First-principles data

According to HISS, an In dangling bond (backed by two As and one O) with added OH near the interface of Al2O3 on In-terminated InAs(001) (depth 0.5 Å in InAs from interface 2, between its lower cation-terminated (001) face and Al$_{2}$O$_{3}$) (remark: one site in one model; a nearby site is lower; a lower state of another sort isn't counted; the site was built around H, so may be tight; a lower structure may be missing; the passivant also bonds to other atoms; not checked against measurements) has a ΔE$_{pass}$ vs. O$_{2}$ and H$_{2}$ molecules, Fermi level at the InAs midgap (exothermic < 0) of -3.09 eV and a defect passivation reaction energy from H$_{2}$O evolving 1/2 H$_{2}$, exothermic negative, E$_{F}$ at midgap of InAs of -0.33 eV.
According to HISS, an In dangling bond (backed by two P and one O) with added OH near the interface of Al2O3 on In-terminated InP(001) (0.4 Å into the InP from interface 1, the upper cation-terminated (001) face of InP against Al2O3) (remark: one site in one model; includes a wider rearrangement of the stack; the site was built around H, so may be tight; a lower structure may be missing; the passivant also bonds to other atoms; not checked against measurements) has a ΔE$_{pass}$ vs. O$_{2}$ and H$_{2}$ molecules, Fermi level at the InP midgap (exothermic < 0) of -3.17 eV and a defect passivation reaction energy from H$_{2}$O evolving 1/2 H$_{2}$, exothermic negative, E$_{F}$ at midgap of InP of -0.41 eV.